First-principles data

## InGaZnO₄ (amorphous, low density, 5.53 g/cm³), O atom (bonded to 1 In and 2 Ga; 2.97 Å from the defect) at interstitial H (charge +1; as a hydroxyl; nearest metals In at 2.6 Å, Zn at 2.7 Å, In at 2.8 Å, Ga at 3.0 Å and In at 3.1 Å)
LAK on r2SCAN geometries results
remark: such values missed their lab check; a learned potential made the glass
C_Q(¹⁷O): 5.47 MHz